Calculated properties

compound & system & method & magnetic moment within the W's atomic spheres (at 139.83 fs) [μB] & magnetic moment within the W's atomic spheres (at 184.65 fs) [μB] & magnetic moment within the W's atomic spheres (at 244.14 fs) [μB] & magnetic moment within the W's atomic spheres (at 313.14 fs) [μB] \\
\hline
W(110) surface with θ_O = 0.5 ML in threefold hollow sites and (2×1) order & recoil ejection of W from the surface, kick along the outward normal to the W atom, which has 10 W-W and 2 W-O bonds to the surface and lies 1.14 Å below the highest atom, 1.13 nm² cell at 0 K, one trajectory after a recoil of 14.23 eV & r2SCAN molecular dynamics & 4.14 & 4.37 & 4.49 & 4.52 \\